| Formula | Functional | Nearest-neighbour F_ads–Pt_surf distance [angstrom] | Largest Pt-F bond length inside the adsorbate [angstrom] |
|---|---|---|---|
| PtF6 adsorbed on Pt(111) | rev-vdW-DF2 | 2.14 | 2.02 |